DFT results

compound & space group & case & theory & remark & refractive index n at 589 nm with electron-hole interaction & experiment \\
\hline
tetragonal PbTiO3 & P4mm & +1.5% uniaxial strain along [110] & HSE06+BSE & - & 2.694 & unstrained PbTiO3 (P4mm): refractive index 2.6977 (at 589 nm) \\
trigonal InN$_{3}$Sc$_{2}$ & #164 & at 4 GPa & G0W0+BSE & - & 3.114 & - \\
rhombohedral BrCsIK & #160 & -1% uniaxial strain along [0001] & HSE06+BSE & - & 1.884 & - \\
two-layer pseudowollastonite (CaO$_{3}$Si) & - & +2% biaxial strain in the (001) plane & G0W0+BSE & - & 1.682 & unstrained CaO3Si (pseudowollastonite, C2/c): refractive index 1.611 (at 589 nm) \\
Ca3ZnO4 & I4/mmm & - & HSE06+BSE & - & 2.042 & - \\
trigonal LuO$_{6}$SbZr & #149 & - & HSE06+BSE & - & 2.066 & - \\
tetragonal AlB$_{3}$N$_{4}$ & #115 & +3% uniaxial strain along [110] & G0W0+BSE & - & 2.157 & - \\
ScF3 & Pm-3m & - & G0W0+BSE & doubtful: the result may have an error that comes from the set-up or the analysis & 1.417 & refractive index 1.401 (at 589 nm, only one index listed) \\
4H-SiC & P63mc & -1% biaxial strain in the (11-20) plane & HSE06+BSE & - & 2.685 & unstrained SiC (4H, P63mc): refractive index 2.64 (at 600 nm) \\
zincblende MgSe & - & at 1.5 GPa & HSE06+BSE & - & 2.436 & MgSe (halite type, Fm-3m) at ambient pressure: refractive index 2.48 (at 589 nm) \\
ferroelectric orthorhombic O$_{2}$Zr & - & +1.2% shear strain between [001] and [010] & HSE06+BSE & - & 2.345 & unstrained O2Zr (phase not stated): refractive index 2.2 (mean index) \\
trigonal CH & #164 & - & HSE06+BSE & - & 1.966 & - \\
tetragonal HfO$_{2}$ & #137 & - & HSE06+BSE & - & 2.227 & HfO2 (phase not stated): refractive index 1.95 (infrared) \\
Al$_{2}$O$_{4}$Zn spinel & - & -3% biaxial strain in the (110) plane, other dimensions held & HSE06+BSE & - & 1.809 & unstrained Al2O4Zn (gahnite, Fd-3m): refractive index 1.82 (single crystal, at 589 nm) \\
monoclinic AlGaSSe$_{2}$ & #9 & -4.5% biaxial strain in the (001) plane & HSE06+BSE & - & 2.800 & - \\
trigonal Br$_{2}$Cs$_{3}$I & #164 & - & HSE06+BSE & - & 1.834 & - \\